3C-SiC (F-43m) with Sn on 3.7% of the C sites (1.8×10²¹ cm⁻³), periodic array of neutral dopants, at the undoped r2SCAN lattice, no spin-orbit coupling | HSE06 on r2SCAN geometries (remark: not checked against measurements; the valence band edge is ill-defined) | theoretical mean energy of the lowest impurity band in the gap (above the valence band edge): 0.10 eV | theoretical bottom of the lowest impurity band in the gap (above the valence band edge): -0.17 eV | theoretical top of the lowest impurity band in the gap (above the valence band edge): 1.54 eV | filling of the lowest impurity band in the gap: 100 % | share on Sn of the lowest impurity band in the gap: 41 % | share on Sn's neighbors of the lowest impurity band in the gap: 25 %
4H-SiC (P63mc) with a substitutional Sb concentration of 1.3×10²¹/cm³ (2.78% of C lattice sites), uncharged dopants in a regular array, each on a hexagonal site next to 4 silicon atoms, r2SCAN lattice as before doping, 3m symmetry at the dopant, SOC ignored | LAK on r2SCAN geometries (remark: not checked against measurements; another form is close in energy, and other methods may prefer it; the valence band edge is ill-defined) | theoretical mean energy of the lowest impurity band in the gap (above the valence band edge): 0.08 eV | theoretical bottom of the lowest impurity band in the gap (above the valence band edge): -0.17 eV | theoretical top of the lowest impurity band in the gap (above the valence band edge): 0.70 eV | filling of the lowest impurity band in the gap: 100 % | share on Sb of the lowest impurity band in the gap: 30 % | share on Sb's neighbors of the lowest impurity band in the gap: 12 %